First-principles data

Cs2YIO6 in Fm-3m
functional: PBE
formation energy: -1.49 eV/atom

ε-triiron nitride
functional: PBE
calculated band gap: 0.00 eV

La2Co17 in R-3m
functional: PBE
density: 8.48 g/cm³
energy above competing phases: 8 meV/atom
cohesive energy: 4.97 eV/atom
states at Fermi level: 1.19 per eV per atom

Ba2LaBiO6 in Fm-3m
functional: r2SCAN
formation energy: -2.57 eV/atom